Calculated properties

Compound  Symmetry  System  Theory  Result
monoclinic CrHfCN  Cm  Cr-site Fe, 1-in-8 replacement  r²SCAN  lattice constant a 5.445 Å; lattice constant b 3.152 Å; lattice constant c 5.261 Å; mean distance from the doped site to its 6 nearest neighbours 2.153 Å; change in volume per atom -0.675 %
rhombohedral tetracesium lead hexabromide  -  Pb-site Cu, 1-in-4 replacement  r²SCAN  lattice constant a 13.80 Å; lattice constant c 17.42 Å; mean distance from the doped site to its 6 nearest neighbours 2.746 Å; change in volume per atom -1.041 %
tetragonal ordered PbS0.5Se0.5  P4mm  -  PBEsol  lattice constant a 4.244 Å; lattice constant c 6.047 Å
chalcopyrite CuAlS2  I-42d  P substituting for Cu, 1 in 8  r²SCAN  lattice constant a 5.320 Å; lattice constant c 10.58 Å; mean distance from the doped site to its 4 nearest neighbours 2.478 Å; change in volume per atom 1.826 %